First-principles data

crystal, space group, case, theory, remark, result
BaMgBiF(102) surface, "P4/nmm, #129", "outermost layer MgF, subsurface Bi", r²SCAN+rVV10, -, energy of occupied surface states above the valence band maximum 0.27 eV; tensile surface stress τ averaged over in-plane directions 0.5 N/m
ScAl3N4, Cm, "(010) surface, ending in ScAl3N4 over ScAl3N4", DFT-r2SCAN, -, energy of occupied surface states above the valence band maximum 0.30 eV; depth of empty surface states below the conduction band minimum 0.86 eV; tensile surface stress τ averaged over in-plane directions 0.0 N/m
CaCrP2O7, P-1, "(001) surface, ending in CaO over O", r²SCAN+U, -, energy of occupied surface states above the valence band maximum 0.30 eV; tensile surface stress τ averaged over in-plane directions 0.6 N/m
ZnAl2Se2S2(001) surface, "C2, #5", "outermost layer a half-occupied layer of AlSe2, subsurface ZnAlS2", DFT-r2SCAN, -, energy of occupied surface states above the valence band maximum 0.30 eV; tensile surface stress τ averaged over in-plane directions 0.4 N/m
Pb2ZrTiO6, Cm, "(010) surface, ending in half a plane of O over Pb2ZrTiO2", DFT-r2SCAN, -, energy of occupied surface states above the valence band maximum 0.23 eV; tensile surface stress τ averaged over in-plane directions 1.5 N/m
Bi2O3, P-421c, "(100) surface, ending in O over Bi and O", DFT-r2SCAN, -, energy of occupied surface states above the valence band maximum 0.17 eV; tensile surface stress τ averaged over in-plane directions 0.0 N/m
KNd2CuS4(001) surface, "Cmcm, #63", "outermost layer a half-occupied layer of KCuS, subsurface S", DFT-r2SCAN, 4f levels left out, energy of occupied surface states above the valence band maximum 0.51 eV; tensile surface stress τ averaged over in-plane directions 0.0 N/m
vanadium monosulfide(10-12) surface, "P63/mmc, #194", "outermost layer S, subsurface 2 V", DFT-r2SCAN, -, energy of occupied surface states above the valence band maximum 0.16 eV; depth of empty surface states below the conduction band minimum 0.44 eV; tensile surface stress τ averaged over in-plane directions 1.5 N/m